Simulation summary

Calculations on the band of the antisymmetric Si-H stretch of SiH3 bonded to Si (2 modes per cell) at the reacting site after the step Si2H6(g) → Si2H5* + H* (at the two atoms of one dimer (bare Si and bare Ge)) on otherwise hydrogen-saturated 2×1 silicon (001) surface (2.4 nm² surface cell) with rev-vdW-DF2 (remark: the product may have lower forms) yield a harmonic wavenumber (intensity-weighted mean) of 2148 cm-1.